Calculated properties

Formula, Case, Functional, Remark, "Activation energy for permeation, from the gas phase to the top of the easiest path through the glass [eV]", Migration energy Em (deepest site to the peak of the lowest-barrier path across the glass) [eV]
densified amorphous SiO2, "one triplet O2 molecule, at one cell's bottleneck, in a ring of 10 Si and 10 O atoms, centred 1.96 Å from the nearest atom of the undisturbed glass, closest contact O to O 2.38 Å", rev-vdW-DF2 on r2SCAN+rVV10 geometries, not checked against measurements; the glass is a bond-switching model; the search can miss sites where the gas takes an electron or reacts, 1.16, 1.37